First-principles data

formula; symmetry; method; D(E) averaged from about 0.2 eV below to about 0.2 eV above E_F [states/eV per atom]
In5N4P; R3m, no. 160; r2SCAN; 0.065
RbMgInTe2; Cmme, no. 67; AM05; 0.173